- BAl6P6As (space group R3m): B3LYP calculated bandgap energy 1.9 eV
- Hf3Zr2SSe9 (space group P3m1): r²SCAN+rVV10 hole eff. mass (directional harmonic avg.) 0.289 m_e
- CaPdO3 (space group Cmcm): SevenNet-0+D3(BJ) (machine-learned potential) polycrystalline shear modulus in the Voigt-Reuss-Hill approximation 63.37 GPa, Young's modulus (Voigt–Reuss–Hill average) 166.3 GPa, Poisson's ratio (Hill) 0.312, vL (polycrystal) 6.393 km/s, shear sound speed (polycrystalline) 3.339 km/s, ΘD (elastic) 494.7 K
- ScRh3B2 (space group P6/mmm): HISS calculated bandgap energy 0.0 eV
- Li2CdPbBr6 (space group R3): optB88-vdW ΘD (elastic) 154.2 K
- ZrIrCuIn (space group F-43m): HSE06 K0 164 GPa
- NiCuAl2 (space group R3m): r2SCAN mass per unit volume 5.604 g/cm³, mean distance to the closest neighbouring atom 2.473 angstrom, cell parameter a 2.722 angstrom, cell length c 24.42 angstrom, average distance from the Cu site to its 12 nearest neighbors 2.626 angstrom
- MgZr3Pt2AuAl2 (space group Amm2): r2SCAN calculated bandgap energy 0.0 eV